Simulation summary

[DFT (PBE)] barium tin titanium oxide Ba2SnTiO6 [P4/mmm], (110) plane strained biaxially by +0.5% (remark: doubtful): hole mass (harmonic mean over directions) = 1.299 m_e
[TPSS] γ-MgH2, (001) plane strained biaxially by -2%: hole mass (harmonic mean over directions) = 1.504 m_e
[DFT-LDA] Sb3AsSe3 [R3m], +1.2% uniaxial strain along [1-100] (remark: doubtful): hole mass (harmonic mean over directions) = 0.717 m_e
[DFT (PBEsol)] NaAgFBr [R3m] (remark: doubtful): hole mass (harmonic mean over directions) = 1.056 m_e